Simulation summary

compound; symmetry; case; theory; remark; polycrystalline transverse sound velocity [km/s]; elastic Debye temperature θD [K]
Lu2SSe2; C2; -; SevenNet-l3i5 (machine-learned potential); -; 1.966; 217.9
Mn2SnSe4; I-42m; same cell size and shape as Mn2GeSe4; r²SCAN; doubtful: it relaxed to a cell whose proportions differ from the given one's by over 8%; 1.578; 177.2
ordered Mg0.5Hg0.5S0.75Se0.25; Cmm2; -; GGA-PBEsol; -; 1.734; 199.7
CeRuAsO; P4/nmm; -; r²SCAN; -; 2.657; 341.2